Calculations on a (111)-cut slab of silver (t ≈ 12 Å, outermost Ag atoms replaced with Al) with revPBE yield a DOS within ~0.2 eV of E_F of 0.332 states/eV per atom.
With DFT-PBEsol, we obtain for the (10-10) surface of wurtzite MgO (P63mc) (5.7 Å film) an electron affinity χ of 2.7 eV. In the lab, MgO (Fm-3m) shows an electron affinity of 1 eV.